{"formula": "a single Ag adatom at a B step (with a triangular microfacet) of Re(0001)", "xc": "RPBE", "energy change on moving from the terrace to the foot of the step [eV]": -0.208}
{"formula": "Hhfac (enol tautomer)/clean Ta(110)", "case": "associative (non-dissociative) adsorption at 0.81 nm⁻²", "xc": "rev-vdW-DF2", "remark": "the same calculation in r2SCAN+rVV10 missed its lab check", "adsorbate binding energy E_b (more negative = stronger binding) [eV]": -3.89}
{"formula": "4H-SiC", "sg": "#186", "case": "H_i–Mg_Si complex, k-type Si site, M = 2 μB (q = +1), M = 1 μB (q = 0), metastable structure at q = +1", "xc": "HISS", "remark": "such values missed their lab check", "photoluminescence linewidth at 0 K for recombination of a conduction-band electron with the defect in charge state +1 [eV]": 0.40}
{"formula": "monoclinic HfO2", "sg": "P21/c", "case": "Al on Hf's site next to Ta on Hf's site, charge +1, spin 1/2, about C1 symmetry, nucleus: Al with 6 O at 1.84 to 2.10 Å, part of the defect, 2.08 Å from the atom with the most spin", "xc": "PBEsol on HSE06 geometries", "remark": "a lower, rearranged state exists; the isotropic part lacks core polarization", "²⁷Al Fermi contact coupling A_iso [MHz]": -16.3, "²⁷Al anisotropic hyperfine constant b (A∥ = a + 2b) [MHz]": 0.48}
{"formula": "adsorbed ZrCl4 on a bare monoclinic WO3 (001) surface", "case": "associative (non-dissociative) adsorption at 0.92 nm⁻²", "xc": "RPBE-D3//r2SCAN+rVV10", "remark": "not checked against measurements", "adsorbate binding energy E_b (more negative = stronger binding) [eV]": -0.56}
{"formula": "monoclinic ZrO2", "sg": "P21/c", "case": "Nb on Zr's site next to interstitial F, charge +1, spin 1/2, about C1 symmetry, nucleus: Nb with 7 O at 1.91 to 2.33 Å, part of the defect, 3.91 Å from the atom with the most spin", "xc": "r2SCAN on HSE06 geometries", "remark": "transition-metal guests' couplings missed their lab check; a lower, rearranged state exists; in a test radical the isotropic part was over 25% off the all-electron value", "isotropic hyperfine parameter a(⁹³Nb) [MHz]": 1.18, "anisotropic hyperfine constant b of ⁹³Nb (A∥ = a + 2b) [MHz]": 0.33}
{"formula": "B4 ZnO", "case": "Mg_Zn–Cu_Zn complex, charge 0, spin 1/2, about C1 symmetry, nucleus: Cu with 4 O at 1.89 to 2.04 Å, part of the defect and with the most spin", "xc": "HSE06 hybrid DFT", "remark": "transition-metal guests' couplings missed their lab check; much of the isotropic part may be the PAW potential's error; the orbital term is left out, and may be large", "⁶³Cu isotropic hyperfine constant [MHz]": -219}
{"formula": "gaseous SiOI", "case": "name: iodooxosilicon", "xc": "binary-encounter-Bethe (BEB) theory on G0W0 levels//ωB97X-D3(BJ)", "remark": "not checked against measurements", "total electron-impact ionization cross section at 10 eV [Å²]": 0.0236, "total electron-impact ionization cross section at 12 eV [Å²]": 0.504, "total electron-impact ionization cross section at 15 eV [Å²]": 2.06, "total electron-impact ionization cross section at 20 eV [Å²]": 4.45, "total electron-impact ionization cross section at 30 eV [Å²]": 7.42, "total electron-impact ionization cross section at 50 eV [Å²]": 9.49}
{"formula": "crystalline HfF4", "sg": "C2/c", "case": "etch reaction HfF4(s) + 4 CF3COOH(g) → Hf(CF3COO)4(g) + 4 HF(g)", "xc": "ωB97M-V//r2SCAN+rVV10", "remark": "only r2SCAN+rVV10 has a lab check's verdict", "overall reaction energy, normalised to the number of atoms removed [eV]": 3.30}
{"formula": "CH3CH2CH2N(CH3)CH3* → CH3CHCH2N(CH3)CH3* + H* on Al/Cu-terminated θ-CuAl2(101)", "xc": "optB88-vdW//rev-vdW-DF2", "remark": "not checked against measurements", "reaction energy relative to isolated adsorbed species, without coadsorbate interactions [eV]": 0.44}
{"formula": "hydroxylated α-Al2O3(0001) surface with 15.3 bridging OH groups per nm²", "case": "Mg atom (bonded to 2 C, and to 3 O of the surface) of intact adsorbed Mg(EtCp)2, adsorption density 0.73 nm⁻²", "xc": "HSE06 ΔSCF on r2SCAN+rVV10 geometries", "remark": "not checked against measurements; partly dissociated, with a bond stretched by over 18%", "core-level Mg 2p3/2 binding-energy shift (relative to Mg bonded to 10 C in gaseous Mg(EtCp)2) [eV]": -2.47}
{"formula": "interstitial H in amorphous In2O3 (in cells of 150 atoms)", "case": "average over samples, Fermi energy at the conduction band bottom, with respect to ½H2", "xc": "r2SCAN meta-GGA", "remark": "a learned potential made the glass; the activation energy is too high, to judge by measurements on In-Ga-Zn oxides", "sum of the lowest formation energy and the long-range migration barrier, charge +1 [eV]": -0.46}
{"formula": "C", "sg": "#227", "case": "H interstitial at the interstitial-type Frank partial dislocation, Burgers vector 1/3⟨111⟩, line along ⟨110⟩, fault plane (111), core structure: 5/7 ring, with every atom fourfold, one defect per 10.1 Å of line", "xc": "HSE06 on r2SCAN geometries", "remark": "the same calculation in r2SCAN missed its lab check in Si", "defect–dislocation binding energy for q = 0, positive for attraction [eV]": 3.98, "defect–dislocation binding energy for q = +1, positive for attraction [eV]": 3.07, "defect–dislocation binding energy for q = -1, positive for attraction [eV]": 4.89}
{"formula": "Si(100)-(2×1), with one H on each dimer atom", "case": "etch step H(g) → H (on the site's neighbour Si), with the surface's Si-Si parted (the first reaction of H• near the Si-Si back bond of (*Si)2(*SiH)SiH; biaxially strained by +2%), 1.23 nm² cell", "xc": "HSE06-D3(BJ)//r2SCAN+rVV10", "remark": "not checked against measurements", "reaction energy from separated reactants to product [eV]": -1.00}
{"formula": "SiOCN glass (H atomic fraction 11%, model stoichiometry Si40O40N18C10H14)", "case": "reaction Si-C + HBr → Si-Br + H-C of one molecule with one Si-C bond, bond of 1.98 Å with low transition-state and product energies, the attacked Si with 2 O, 1 N, 1 C, the leaving C with 2 H, 2 Si at 97°, 109° and 140° to the bond", "xc": "rev-vdW-DF2 on r2SCAN+rVV10 geometries", "remark": "barely checked against measurements; the glass is a bond-switching model; probably about 0.2 eV too low, to judge by coupled cluster on molecules", "TS energy (relative to the isolated molecule and bare glass) [eV]": 0.65, "activation energy relative to the molecule's lowest-energy state next to the bond [eV]": 1.25}
{"formula": "NiAl", "sg": "Pm-3m", "case": "randomly placed Zn atoms on Al sites, 25.0 per 100 lattice sites, or 50% of the Al sites", "xc": "DFT (PBEsol)", "ρ [g cm⁻³]": 7.52, "relative volume difference from the pristine crystal with the same number of sites (uncertain by 0.5 percentage points or more) [%]": -0.8}
{"formula": "cubic BAs", "sg": "#216", "case": "C_As, charge -1, Td symmetry, local vibrational mode: the highest of 4, 3-fold degenerate", "xc": "PBEsol at r2SCAN's lattice", "remark": "may lie within the host's longitudinal optical band", "harmonic frequency calculated in the 64-atom host supercell with one k-point [1/cm]": 728}
{"formula": "amorphous ternary oxide containing indium and gallium in a mole ratio of 1 to 5", "case": "O atom (bonded to 1 In and 2 Ga at 1.84 to 2.04 Å), no defects, quench #3", "xc": "LAK on r2SCAN geometries", "remark": "such values missed their lab check; a learned potential made the glass", "¹⁷O quadrupolar coupling constant C_Q [MHz]": 4.68}
{"formula": "gas-phase dissociation IrCp(vtms)(CO) → IrCp(CO) + SiMe3(vinyl)", "case": "vtms: vinyltrimethylsilane", "xc": "r2SCAN-D4//ωB97X-D3(BJ)", "remark": "not checked against measurements; a ground state's spin is unsure", "0 K bond dissociation energy [eV]": 2.69}
{"formula": "CHCCHCH(O)CCHC(a) → CHCCH(O)CHCCH(a) + C(a) on the rhodium (100) surface", "xc": "harmonic transition-state theory on r2SCAN+rVV10//rev-vdW-DF2", "remark": "the same calculation in rev-vdW-DF2 missed its lab check on barriers", "base-10 logarithm of the forward reaction rate constant in s⁻¹ at 200 °C": 4.5, "base-10 logarithm of the forward reaction rate constant in s⁻¹ at 300 °C": 6.0, "base-10 logarithm of the forward reaction rate constant in s⁻¹ at 400 °C": 7.1, "log10 of the reverse rate constant in s⁻¹ at 300 °C, per site at unit coverages": -4.4}
{"formula": "H-precovered InN(000-1)", "case": "reaction GaH(g) → GaH* (adsorption of a growth species), H on 3 of every 4 surface atoms, 1.30 nm² slab cell", "xc": "r2SCAN+rVV10", "remark": "not checked against measurements", "ΔE_ads (negative when energetically favorable) [eV]": -1.72}
{"formula": "amorphous In-Ga oxide (In:Ga = 1:2)", "case": "O atom (bonded to 2 In and 1 Ga at 1.80 to 2.31 Å), defect-free, quenched sample 8", "xc": "r2SCAN with semicore states", "remark": "such values missed their lab check; a learned potential made the glass", "¹⁷O quadrupolar coupling constant C_Q [MHz]": 4.83}
{"formula": "Tb-substituted m-phase Hf0.5Zr0.5O2 (P21/c) with a Tb cation fraction of 6.25% and a compensating O-vacancy fraction of 1.56%", "case": "zero stress, one Hf15Zr15Tb2O63 special quasirandom structure (SQS)", "xc": "DFT (PBEsol)", "remark": "not checked against measurements", "energy difference from the polar Pca2_1 phase, E − E(Pca2_1) [meV per formula unit]": -44.7}
{"formula": "Pb2ZrTiO6", "sg": "R3m", "case": "Fe on Pb's site, on the 3a site with 9 O neighbours at a mean 2.77 Å", "xc": "DD-RSH-CAM", "remark": "not converged with the cell's size; a lower state may be missing; less sure for a partly filled d or f shell; a charge may not be stable; the carriers may be the host's own; this method missed its lab check", "(−/2−) charge transition level above the VBM [eV]": 3.32, "(−/2−) charge transition level below the CBM [eV]": 1.10}